DFT results

Calculations on a nearest-neighbor F<sub>O</sub>–Ca<sub>Hf</sub> pair in monoclinic HfO<sub>2</sub> with PBE0 yield a binding energy (positive if they attract) (Ca_Hf(-2) + F_O(+1) → Ca_Hf–F_O(-1)) of 1.02 eV.